First-principles data

At the r2SCAN on r2SCAN+rVV10 geometries level, a surface Ru atom (bonded to H and 9 Ru, and to C and Hf of the adsorbate; 0.1 Å above the adsorbate-free surface's top heavy atom) beside reacted Hf(MeCp)2Me(OMe) (split into C13H17HfO (on Ru) and CH3 (on Ru)) on clean Ru(0001) (coverage = 0.63/nm2) (remark: other products may be lower) shows a Q_Bader of Ru (ground state) of -0.01 e and a Bader charge of Ru with the core hole (hole charge included) of -0.28 e.

According to r2SCAN on r2SCAN+rVV10 geometries, a surface Ru atom (bonded to 6 Al and 4 Ru, and to O of the adsorbate; 0.1 Å above the adsorbate-free surface's top heavy atom) beside reacted MoO2Cl2 (split into Cl2MoO (on Al and Ru) and O (on Al and Ru)) on clean RuAl(110) surface (coverage = 1.00/nm2) (remark: other products may be lower) has a Q_Bader of Ru (ground state) of -1.34 e and a Bader charge of Ru with the core hole (hole charge included) of -1.23 e.